Calculated properties

Task: estimate the HISS result for neutral antisite aluminum on the niobium sublattice (15-fold site) in Al1 C1 Nb3 (space group Cmcm) (30-atom cell).
Answer: density of electronic states g(E) within roughly 0.4 eV on either side of the Fermi level 0.337 states/eV per atom

Task: estimate the r²SCAN result for La1 Rh1 Sn2 (space group C2/m).
Answer: density of electronic states g(E) within roughly 0.4 eV on either side of the Fermi level 0.452 states/eV per atom

Q: What does GGA-PBEsol give for Cl6 Mo1 Na1 (space group R-3)?
A: The density of electronic states g(E) within roughly 0.4 eV on either side of the Fermi level is 0.511 states/eV per atom, the spin polarization ratio near the Fermi energy is 75.87 % and the highest spin magnetic moment among all atomic sites is 0.835 Bohr magnetons.

Q: What does HSE give for gallium substituting for zinc (site 3 of 3) in Cu4 Mg1 Zn3 (space group P4/mmm) (1 in 12)?
A: The density of electronic states g(E) within roughly 0.4 eV on either side of the Fermi level is 0.219 states/eV per atom.

Task: estimate the HSE12s result for Br substituting for S (site 1 of 2) in Zr6B2CS3 (space group P-1) (1 in 9).
Answer: density of electronic states g(E) within roughly 0.4 eV on either side of the Fermi level 0.269 states/eV per atom

Task: estimate the HSE result for iron substituting for copper in Cu3 Nb4 (space group Cmmm) (1 in 12).
Answer: density of electronic states g(E) within roughly 0.4 eV on either side of the Fermi level 0.714 states/eV per atom

Q: What does r2SCAN+SOC give for Ti5Rh3 (space group P4/mmm)?
A: The density of electronic states g(E) within roughly 0.4 eV on either side of the Fermi level is 0.759 states/eV per atom.

Q: What does r2SCAN+rVV10 give for In1 Ir8 (space group I4/mmm)?
A: The density of electronic states g(E) within roughly 0.4 eV on either side of the Fermi level is 1.091 states/eV per atom.

Task: estimate the SCAN+rVV10 result for Ge substituting for Sn (site 4 of 4) in Ag9Cu3Sn4 (space group Pm) (1 in 8).
Answer: density of electronic states g(E) within roughly 0.4 eV on either side of the Fermi level 0.280 states/eV per atom

Task: estimate the HSE result for neutral antisite silicon on the nickel sublattice in Ni2 Si2 Sm1 (space group I4/mmm) (25-atom cell).
Answer: density of electronic states g(E) within roughly 0.4 eV on either side of the Fermi level 0.388 states/eV per atom, spin polarization ratio near the Fermi energy 15.05 %, net spin magnetic moment per cell 29.92 Bohr magnetons and highest spin magnetic moment among all atomic sites 5.606 Bohr magnetons

Q: What does optB86b-vdW give for Hf2 N1 Ta1 Ti1 (space group P4/mmm)?
A: The density of electronic states g(E) within roughly 0.4 eV on either side of the Fermi level is 0.749 states/eV per atom.

Task: estimate the LDA result for ruthenium substituting for iridium (site 2 of 2) in Ir3 Ti5 (space group P4/mmm) (1 in 12).
Answer: density of electronic states g(E) within roughly 0.4 eV on either side of the Fermi level 0.717 states/eV per atom

Q: What does HSE give for PdCu2Sn2 (space group P-6m2)?
A: The density of electronic states g(E) within roughly 0.4 eV on either side of the Fermi level is 0.239 states/eV per atom.

Q: What does HSE give for a neutral aluminum monovacancy (next to 1 Al) in Al4 Ca5 (space group C2/m) (36-atom cell)?
A: The density of electronic states g(E) within roughly 0.4 eV on either side of the Fermi level is 0.530 states/eV per atom.

Task: estimate the r²SCAN result for O substituting for N (site 2 of 3) in Hf3Zr2TiN6 (space group P-3m1) (1 in 24).
Answer: density of electronic states g(E) within roughly 0.4 eV on either side of the Fermi level 0.317 states/eV per atom

Task: estimate the SG4 result for phosphorus substituting for selenium (site 1 of 4) in Se2 Ta1 (space group P-6m2) (1 in 24).
Answer: density of electronic states g(E) within roughly 0.4 eV on either side of the Fermi level 0.662 states/eV per atom

Task: estimate the MGGAC result for a neutral nitrogen monovacancy in Ba1 N1 Pt1 (space group P4_2/mmc) (24-atom cell).
Answer: density of electronic states g(E) within roughly 0.4 eV on either side of the Fermi level 0.362 states/eV per atom

Q: What does LAK give for neutral antisite arsenic on the aluminum sublattice (site 4 of 4) in Al4 As1 N2 P1 (space group R3m) (32-atom cell)?
A: The density of electronic states g(E) within roughly 0.4 eV on either side of the Fermi level is 0.084 states/eV per atom.

Q: What does r2SCAN+SOC give for copper substituting for silver (next to 8 Ag and 4 Au) in Ag2 Au1 (space group Fddd) (1 in 16)?
A: The density of electronic states g(E) within roughly 0.4 eV on either side of the Fermi level is 0.280 states/eV per atom.

Q: What does GGA-PBEsol give for a neutral copper monovacancy in Co2 Cu1 Ru1 (space group I-4m2) (36-atom cell) (remark: doubtful)?
A: The density of electronic states g(E) within roughly 0.4 eV on either side of the Fermi level is 1.491 states/eV per atom, the spin polarization ratio near the Fermi energy is -3.32 %, the net spin magnetic moment per cell is 3.51 Bohr magnetons and the highest spin magnetic moment among all atomic sites is 0.934 Bohr magnetons.

Task: estimate the SG4 result for a neutral Al vacancy (next to 8 Al, 2 Mo and 2 Ta) in TaMoCuAl8 (space group Cm) (33-atom cell) (remark: doubtful: the average over energy may be far from the value at the Fermi level itself, and can even change the other way).
Answer: density of electronic states g(E) within roughly 0.4 eV on either side of the Fermi level 0.328 states/eV per atom

Q: What does GGA-PBEsol give for Li substituting for Ni (next to 3 Co and 9 Ni) in FeCo2Ni4 (space group R3m) (25% Li)?
A: The density of electronic states g(E) within roughly 0.4 eV on either side of the Fermi level is 1.049 states/eV per atom, the spin polarization ratio near the Fermi energy is -55.30 %, the net spin magnetic moment per cell is 7.417 Bohr magnetons and the highest spin magnetic moment among all atomic sites is 2.475 Bohr magnetons.

Q: What does GGA-PBEsol give for magnesium substituting for sodium in Ge1 In1 Na1 (space group F-43m) (1 in 8)?
A: The density of electronic states g(E) within roughly 0.4 eV on either side of the Fermi level is 0.177 states/eV per atom.

Q: What does HSE give for Pb substituting for Mg (14-fold site) in Ba4Mg3Ag (space group P4/mmm) (1 in 12)?
A: The density of electronic states g(E) within roughly 0.4 eV on either side of the Fermi level is 0.775 states/eV per atom.